At the r2SCAN+rVV10 level, an I atom (bonded to 3 Ru of the surface) of reacted EtI (split into C2H5 (on Ru) and I (on Ru)) on pristine Ru(0001) (coverage 0.99 × 10¹⁴ cm⁻²) (remark: other products may be lower) shows a d_min(I_ads–Ru_surf) of 2.71 angstrom, a longest I–Ru bond length to the surface of 2.74 angstrom and a vertical offset Δz from the highest non-H atom of the pre-adsorption surface of 2.2 angstrom.